r2SCAN ΔSCF predicts that a Ta atom (bonded to 1 O at 2.15 Å and 5 N at 2.23 to 2.82 Å; in the electrode's outer plane) in a stack of amorphous Al2O3 between TaN(001) electrodes (remark: atoms' shifts narrowly missed their lab check; one small model of the interface; the stack has a lower, rebuilt form) has a Ta 4f binding energy relative to gas-phase TaF₅ (solid referenced to the Fermi level, gas to the vacuum level) of -11.79 eV and a Ta 4f CLS vs. mean BE inside the electrode of -0.02 eV.